DFT results

W2Si [P4/nmm]; r²SCAN; energy of formation: -0.1 eV/atom
NaLiHfZr3N6 [P3112]; GGA-PBEsol; shear modulus: 131 GPa; Young's modulus: 317 GPa
ScHfN2 [P63/mmc], (20-21) surface; r²SCAN; surface energy: 2.0 J/m2
Ag2In2GeSe6 [Cc]; the study of doping limits (r²SCAN+rVV10, against HSE06's band edges); n-type doping limit below the conduction-band bottom: -0.01 eV; p-type doping limit above the valence-band top: 0.34 eV
BaCaMg4N4 [P-3m1]; r²SCAN; volume: 14 Å³/atom
LiMgTiTaO6 [R3], ion: Cu, by: interstitial, directions: 1; a search for hops corrected in HSE06 (with a learned potential, which alone relaxed some or all structures); migration barrier for interstitial Cu along the easiest path, by HSE06: 0.91 eV
Cs2CaSnBr6(011) [P2_1/c]; r²SCAN+rVV10; surface energy: 0.2 J/m2
Sb4SiTe7 [P-3m1]; r²SCAN+D4; bulk modulus: 30 GPa
Hf2Zr2TiC3N2 [C2/m]; GGA-PBEsol; shear modulus: 191 GPa; Young's modulus: 460 GPa
YCo2Si4 [R-3m]; r²SCAN; energy of formation: -0.6 eV/atom
Ti9Ga4B12 [P-6m2]; r²SCAN; volume: 11 Å³/atom
Zr4NbSi4 [Pnma]; r²SCAN; energy of formation: -0.9 eV/atom
Cr3Nb9S16 [C2/m], (001) surface; r²SCAN; work function: 4.3 eV
Ca3ErSc7ThO16(001) [P2_1]; r²SCAN; work function: 2.2 eV
La4C9 [I-43d]; r²SCAN+rVV10; volume: 16 Å³/atom
Sr2ZnGe3(PO4)6 [P1]; r²SCAN; bulk modulus: 70 GPa
sinhalite (MgAlBO4); HSE; computed least direct gap: 8.41 eV
Li3Cd2Zn2NbS8 [P-4], (110) surface; r²SCAN; surface energy: 0.4 J/m2
Cu2CdGeO4 [P2/c]; r²SCAN; net moment: 0.0 μB/atom
ordered Sr0.5Ca0.5S [P4/mmm]; r²SCAN+rVV10; net moment: 0.0 μB/atom
Ti4CuGa7Al4 [Immm]; r²SCAN; density: 5.90 g/cm³; energy above competing phases: 17 meV/atom; cohesive energy: 3.97 eV/atom; states at Fermi level: 0.35 per eV per atom
Ru4ZnGa2Sn(112) [P4/mmm]; r²SCAN+rVV10; work function: 4.7 eV
SnGe2O6 [C2/c]; r²SCAN; density: 5.00 g/cm³; cohesive energy: 4.88 eV/atom
MgZnGaBr7 [Cc]; HSE; volume: 34 Å³/atom